Q: What does r2SCAN meta-GGA give for MgVBr6 (R-3) (+1.5% biaxial strain in the (0001) plane)?
A: The DOS within ~0.2 eV of E_F is 0.531 states/eV per atom, the DOS spin polarization near E_F is 99.61 %, the max. atomic spin moment m_s is 1.413 μ_B, the energy difference ΔE with respect to the unstrained lattice is 1.747 meV per atom and the mean in-plane stress (negative in compression) is 0.692 GPa.

Task: estimate the r2SCAN meta-GGA result for WGeO4 (P4/mmm).
Answer: DOS within ~0.2 eV of E_F 0.552 states/eV per atom

Task: estimate the DFT-LDA result for AlCoRuNb (Pmmm).
Answer: DOS within ~0.2 eV of E_F 0.869 states/eV per atom, mean Fermi speed 2.808 10⁵ m/s, DOS spin polarization near E_F 16.66 %, G_Hill 81.42 GPa, Hill-averaged Young's modulus 219.0 GPa and max. atomic spin moment m_s 0.293 μ_B

Task: estimate the HSE06 hybrid DFT result for Ir2FeMo (P4/mmm).
Answer: DOS within ~0.2 eV of E_F 0.403 states/eV per atom, mean Fermi speed 5.242 10⁵ m/s, G_Hill 229.4 GPa, Hill-averaged Young's modulus 564.5 GPa, elastic stiffness constant C11 574.5 GPa and elastic stiffness constant C12 230.5 GPa

Task: estimate the r2SCAN meta-GGA result for inverse Heusler Mn2CoGe (F-43m) (+1.2% uniaxial strain along [110]).
Answer: DOS within ~0.2 eV of E_F 0.891 states/eV per atom, mean Fermi speed 2.848 10⁵ m/s, DOS spin polarization near E_F -42.83 % and max. atomic spin moment m_s 3.042 μ_B

Task: estimate the mBEEF result for Ti3Te4 (C2/m) (P = 4.5 GPa) (remark: doubtful: the average over energy may be far from the value at the Fermi level itself, and can even change the other way).
Answer: DOS within ~0.2 eV of E_F 0.673 states/eV per atom

Q: What does mBEEF give for η-AuSn4 (Ccce) (+1% uniaxial strain along [010])?
A: The DOS within ~0.2 eV of E_F is 0.420 states/eV per atom.

Q: What does optPBE-vdW give for Y3Mg2 (P4/mmm)?
A: The DOS within ~0.2 eV of E_F is 1.340 states/eV per atom.

Task: estimate the DFT (PBEsol) result for HfPdNi2Si4 (Pm).
Answer: DOS within ~0.2 eV of E_F 0.434 states/eV per atom

Q: What does DFT (PBEsol) give for GaNiMo4C2 (P-6m2) (in the unit cell of V4NiGaC2)?
A: The DOS within ~0.2 eV of E_F is 0.819 states/eV per atom.

Q: What does r2SCAN meta-GGA give for Mg6ZnGa2 (P-62m)?
A: The DOS within ~0.2 eV of E_F is 0.424 states/eV per atom.

Q: What does HSE06 hybrid DFT give for Hf6ZrTiAs2 (P4/mmm)?
A: The DOS within ~0.2 eV of E_F is 0.592 states/eV per atom.

Q: What does TM give for PbTi3O (Pm-3m)?
A: The DOS within ~0.2 eV of E_F is 1.009 states/eV per atom, the DOS spin polarization near E_F is -15.85 % and the max. atomic spin moment m_s is 0.622 μ_B.

Q: What does r2SCAN meta-GGA give for GaMnGe (P4/nmm) (under biaxial strain of -2% in the (001) plane)?
A: The DOS within ~0.2 eV of E_F is 0.340 states/eV per atom, the DOS spin polarization near E_F is 52.03 % and the max. atomic spin moment m_s is 2.507 μ_B.
In the lab, unstrained GaMnGe (Cu2Sb type, P4/nmm) shows an ordered moment of 1.66 μB (for Mn, M(I) site).

Task: estimate the HSE06 hybrid DFT result for In2B2As3Sb (Fmm2).
Answer: DOS within ~0.2 eV of E_F 0.011 states/eV per atom

Task: estimate the HSE06 hybrid DFT result for Ba6MgPbO2 (Fm-3m) (+1% biaxial strain in the (001) plane).
Answer: DOS within ~0.2 eV of E_F 0.820 states/eV per atom, energy difference ΔE with respect to the unstrained lattice 0.677 meV per atom and mean in-plane stress (negative in compression) 0.354 GPa

Task: estimate the AM05 result for NiLiO2 (C2/c).
Answer: DOS within ~0.2 eV of E_F 0.199 states/eV per atom, DOS spin polarization near E_F 87.91 % and max. atomic spin moment m_s 0.711 μ_B

Task: estimate the HSE06 hybrid DFT result for Al4Ni3Ag (P-4m2) (-0.8% uniaxial strain along [001]).
Answer: DOS within ~0.2 eV of E_F 0.238 states/eV per atom

Task: estimate the r2SCAN meta-GGA result for BaYCo4P4 (P4/mmm) (at 3 GPa).
Answer: DOS within ~0.2 eV of E_F 0.707 states/eV per atom, G_Hill 79.95 GPa, Hill-averaged Young's modulus 199.7 GPa, elastic stiffness constant C11 268.3 GPa, elastic stiffness constant C12 73.85 GPa and elastic stiffness constant C13 88.62 GPa

Task: estimate the SCAN result for PtPdGe (P63mc) (+2.4% biaxial (0001) strain at constant perpendicular cell length).
Answer: DOS within ~0.2 eV of E_F 0.354 states/eV per atom

Q: What does AM05 give for Pt2SeO (P4/mmm)?
A: The DOS within ~0.2 eV of E_F is 0.617 states/eV per atom and the mean Fermi speed is 7.252 10⁵ m/s.

Q: What does DFT (PBEsol) give for Al4AgCoSc2 (Amm2)?
A: The DOS within ~0.2 eV of E_F is 0.470 states/eV per atom.

Q: What does r²SCAN+D4 give for AuSb2 (Fm-3m)?
A: The DOS within ~0.2 eV of E_F is 0.338 states/eV per atom, the mean Fermi speed is 11.26 10⁵ m/s, the elastic stiffness constant C11 is 86.15 GPa, the elastic stiffness constant C12 is 80.30 GPa and the elastic stiffness constant C44 is -14.40 GPa.

Q: What does HISS give for Cu3Ni4Co (P2/m) (remark: doubtful: the run may have ended in a false, metastable or unconverged electronic or spin state)?
A: The DOS within ~0.2 eV of E_F is 0.244 states/eV per atom, the DOS spin polarization near E_F is -16.52 % and the max. atomic spin moment m_s is 2.297 μ_B.

Task: estimate the rMS-RPBEl result for MnTe2 (R-3m).
Answer: DOS within ~0.2 eV of E_F 0.419 states/eV per atom, DOS spin polarization near E_F 64.79 % and max. atomic spin moment m_s 3.379 μ_B
Experiment gives MnTe2 (pyrite, Pa-3) an ordered moment of 5 μB (for Mn).

Q: What does r2SCAN meta-GGA give for SrMgAg2In2 (P-3m1) (-0.5% biaxial strain in the (0001) plane)?
A: The DOS within ~0.2 eV of E_F is 0.393 states/eV per atom and the mean in-plane stress (negative in compression) is -0.710 GPa.

Q: What does r2SCAN meta-GGA give for BiAuSr (I41md)?
A: The DOS within ~0.2 eV of E_F is 0.336 states/eV per atom and the relative energy vs. the P-6m2 polymorph is 40.74 meV per atom.

Q: What does MS-B86bl give for Cu3Au-type Ir3Ti (P = 8 GPa)?
A: The DOS within ~0.2 eV of E_F is 0.635 states/eV per atom and the mean Fermi speed is 5.003 10⁵ m/s.

Q: What does DFT (PBEsol) give for Ni4Al5 (I4/mmm)?
A: The DOS within ~0.2 eV of E_F is 0.390 states/eV per atom.

Task: estimate the r2SCAN meta-GGA result for CuLuP2 (P4/nmm).
Answer: DOS within ~0.2 eV of E_F 0.186 states/eV per atom

Q: What does r2SCAN meta-GGA give for CuCo (P3m1)?
A: The DOS within ~0.2 eV of E_F is 0.417 states/eV per atom, the mean Fermi speed is 6.080 10⁵ m/s, the DOS spin polarization near E_F is -37.16 % and the max. atomic spin moment m_s is 1.927 μ_B.

Q: What does DFT (PBEsol) give for AlRh6Zr (P4/mmm) (under biaxial strain of -1% in the (001) plane)?
A: The DOS within ~0.2 eV of E_F is 0.814 states/eV per atom, the energy difference ΔE with respect to the unstrained lattice is 2.807 meV per atom and the mean in-plane stress (negative in compression) is -2.966 GPa.